Simulation summary

Task: estimate the HSE06 result for an O vacancy with added 2 H near the interface of amorphous SiO2 on amorphous InGaZnO4 (1.3 Å into the amorphous InGaZnO4 from interface 1) (remark: one site in one model; shallow levels aren't counted; the passivant doesn't stay bonded at the defect; includes a wider rearrangement of the stack).
Answer: stable charge with the Fermi level at the VBM of amorphous InGaZnO4 4 e and stable charge with the Fermi level at the CBM of amorphous InGaZnO4 2 e

Task: estimate the transition-state theory on HSE06-D3(BJ)//r2SCAN+rVV10 result for the reaction P (second layer) + Si (top layer) → P (top layer) + Si (second layer) (direct exchange between the top two layers; the two bonded atoms swap places directly, with no adatom or vacancy to help) on clean Si(001)-(2×1) surface (2.36 nm² cell) (remark: not checked against measurements; a bare dimer is flat rather than buckled in some state; its electronic state is in doubt).
Answer: log10 of the rate constant of crossing the barrier in s⁻¹ (400 °C) 1.7, log10 of the rate constant of crossing the barrier in s⁻¹ (600 °C) 4.3, log10 of the rate constant of crossing the barrier in s⁻¹ (800 °C) 6.0 and log10 of the rate constant of crossing the barrier in s⁻¹ (1000 °C) 7.2